Calculated properties

trigonal W3NbS2Se6 (space group P3m1, No. 156) was studied in r2SCAN+D3(BJ), where its crystal density equals 8.107 g/cm³, its average nearest-neighbour interatomic distance equals 2.505 angstrom, its lattice parameter a equals 3.300 angstrom, its c-axis length equals 25.67 angstrom and its average W-site bond length (6 nearest neighbors) equals 2.497 angstrom.